With BEEF-vdW, we obtain for HfNbSe2Te2 in P3m1, No. 156 a mean atomic volume of 27.5 Å^3/atom.

Calculations on Pb2NiWO6 in C2/m, No. 12 with WC yield a largest local spin magnetic moment μ_spin of 1.586 μB.

With rVV10, we obtain for C18H16Cl2N4Pd in P-1, No. 2 (at a pressure of 0.5 GPa) a calculated lowest direct band-gap energy E_dir of 2.316 eV.

With r2SCAN meta-GGA, we obtain for Ga4NSb3 in P3m1, No. 156 an electronic DOS in a window of about ±0.2 eV centered on the Fermi energy of 0.162 states/eV per atom.